| formula | symmetry | system | theory | remark | result |
|---|---|---|---|---|---|
| cubic gallium monophosphide | - | nitrogen replacing phosphorus next to silicon replacing gallium, charge -1, Cs symmetry, local vibrational mode: the highest of 8, shared by the defect's N and Si | RPBE at r2SCAN's lattice | - | harmonic vibrational frequency (64-site supercell, single k-point) 791 cm^-1 |
| surface-hydroxylated m-ZrO2(-111) (4.5 OH_br/nm²) | - | Ti atom (bonded to 4 Cl, and to 2 O of the surface) of intact adsorbed TiCl4, coverage 0.75 per nm² | HSE06 ΔSCF on r2SCAN+rVV10 geometries | its lab check passed, but had no case like this; its calibration, in a metal, may not carry over; a bond of the surface opens; less sure, as electrons probably drifted into a level that the hole pulls down; less sure for a transition metal in a compound | Ti 2p3/2 BE (vs. E_vac of the adsorbate-free surface, one-point calibration to experiment) 462.96 eV |
| Pca2₁ HfO2 with 6.25% La on cation sites, compensated by vacancies on 1.56% of O sites | - | (111) film at +2% biaxial strain, one quasi-random Hf30La2O63 cell, uniform polarization reversal through the tetragonal structure | DFT (PBEsol) | the same calculation in r2SCAN+rVV10 missed its lab check; the tetragonal structure is distorted; real films switch at far lower fields | homogeneous-switching coercive field from the path's steepest slope, forward 20.7 MV/cm; intrinsic coercive field from the maximum slope of the switching path, backward 6.1 MV/cm |
| hydrogen transfer from adsorbed SiHCH3 to the Si-terminated HfSi(210) surface (b < c < a setting) to form adsorbed SiCH3 | - | - | harmonic transition-state theory on optB88-vdW//rev-vdW-DF2 | the same calculation in rev-vdW-DF2 missed its lab check on barriers | log10(k1/s⁻¹), forward step, T = 200 °C 7.6; log10(k1/s⁻¹), forward step, T = 300 °C 8.7; log10(k1/s⁻¹), forward step, T = 400 °C 9.4; base-10 logarithm of the per-site reverse rate constant in s⁻¹ at 300 °C and unit coverages 12.9 |
| a-InGaO (In:Ga = 1:5) | - | Ga atom (with a share of the trapped electrons; neighbours O at 1.82, 1.88 and 1.94 Å; nearest metal Ga at 2.48 Å; 1.45 Å from the defect) at an O vacancy (charge 0; the missing O was bonded to 3 Ga; nearest metals Ga at 1.5 Å, Ga at 1.5 Å, Ga at 3.4 Å, Ga at 3.7 Å and Ga at 3.7 Å) | r2SCAN meta-GGA | not checked against measurements; a learned potential made the glass; includes a lasting rearrangement of the glass; with the core hole its sign may differ | Ga 1s XPS binding energy shift (initial-state approximation) referenced to the mean of all Ga sites in the defect-free film -0.54 eV; initial-state Ga 1s core-level binding energy shift relative to the same atom in the defect-free structure -0.57 eV |
| rhombohedral antimony tritelluride | #166 | selenium replacing tellurium, on the 3a site with 6 Sb neighbours at a mean 3.17 Å | DD-RSH-CAM | this method missed its lab check | only stable charge state 0.00 e |
| clean (110) surface of tungsten | - | band of the C-O stretch of O bonded to C and two W (the higher in wavenumber of 2 such; one mode per cell) at the reacting site after the step Mo(CO)6 → Mo(CO)5* + CO*, 1.1 nm² cell | rev-vdW-DF2 | the product may have lower forms | average length of the bonds undergoing the stretching vibration 1.283 Å |
| antiparallel bilayer of H-WTe2 on SnS2 in AbC CbC stacking | - | sites lettered from the bottom, anions in capitals, strained to a common lattice | optB86b-vdW | not checked against measurements; rough, as the gap is nearly or fully closed | electrostatic potential offset between vacuum plateaus (top minus bottom) 382.6 mV |
| a-GaZnO (Ga:Zn = 1:5) | - | O atom (bonded to 4 Zn at 1.93 to 2.22 Å), defect-free, quenched sample 5 | r2SCAN with semicore states | such values missed their lab check; a learned potential made the glass | C_Q(¹⁷O) -2.56 MHz |
| the reaction SiCl2F* → SiClF* + Cl* on Mo/Si-terminated tetragonal MoSi2(110) | - | - | r2SCAN+rVV10//rev-vdW-DF2 | not checked against measurements | energy change of the surface reaction, each species adsorbed on its own -0.25 eV |
| beta-gallia | #12 | calcium replacing gallium next to a vacancy on the oxygen sublattice, on the Ga site with 6 O neighbours at a mean 2.00 Å and the O site with 3 Ga neighbours at a mean 1.87 Å, net spin 1 μB at charge 0 and 0 μB at charge -1, in a metastable form at charge 0 | HSE06 + one-dimensional multiphonon theory | one charge is never the lowest (negative U); the host also self-traps holes; other routes probably dominate; such values missed their lab check badly, and real capture can be far faster | direct non-radiative multiphonon capture cross-section for holes at 300 K, defect initially in charge state -1 1.5e-16 cm²; direct non-radiative multiphonon capture cross-section for holes at 150 K, defect initially in charge state -1 1e-16 cm²; direct non-radiative multiphonon capture cross-section for holes at 450 K, defect initially in charge state -1 2.8e-16 cm²; nonradiative hole capture coefficient at 300 K, direct multiphonon emission, for a centre initially in charge state -1 9.2e-10 cm³/s; Ea of the hole-capture cross-section σp(T) around 300 K (initial charge state q = -1) 0.03 eV |
| HfZrO4 | Pc | Ga on Hf's site next to W on Hf's site, polar orthorhombic phase, Hf and Zr in alternate (001) planes, charge -1, spin 1, about C1 symmetry, nucleus: Ga with 5 O at 1.94 to 2.09 Å, part of the defect, 3.65 Å from the atom with the most spin | PBEsol on HSE06 geometries | - | ⁶⁹Ga quadrupolar coupling constant CQ 8.64 MHz; spin-up minus spin-down electron count in the atom's Voronoi cell 0.011 electrons |